Calculated properties

Q: What does r²SCAN+D3(BJ) give for Hg2Br3I (Cm) (at 2 GPa)?
A: The V/N is 30.2 Å3/atom.

Task: estimate the MACE-MPA-0+D3(BJ) (machine-learned potential) result for chalcopyrite AlCuTe2 ((100)-plane biaxial strain: -1.5%).
Answer: V/N 26.8 Å3/atom